First-principles data

ScZrIn (I4mm, tetragonal), (100)-oriented surface, 6.6 Å thick; DFT (PBEsol); electronic DOS in a window of about ±0.2 eV centered on the Fermi energy 1.398 states/eV per atom
Au2In (I4/mcm, tetragonal), (101)-oriented surface, 11.4 Å thick; r2SCAN+D3(BJ)-ATM; electronic DOS in a window of about ±0.2 eV centered on the Fermi energy 0.355 states/eV per atom